reaction Mo(N(CH3)2)3* → Mo(N(CH3)2)2* + N(CH3)2* on Mo/Si-terminated tetragonal MoSi2(110)
functional: rev-vdW-DF2
TS Mo···N distance (bond cleavage): 3.13 Å
rigid-slab imaginary frequency at the first-order saddle point, given as a positive number: 68 1/cm
Bader charge on the adsorbate in the transition state (net): -0.92 e
ΔZPE‡ (forward): -0.01 eV

the reaction MoN(PF3)3* → Mo(PF3)3* + N* on Mo/N-terminated β-Mo2N(001)
functional: rev-vdW-DF2
TS Mo···N distance (bond cleavage): 2.78 Å
rigid-slab imaginary frequency at the first-order saddle point, given as a positive number: 52 1/cm
Bader charge on the adsorbate in the transition state (net): -1.55 e
ΔZPE‡ (forward): -0.01 eV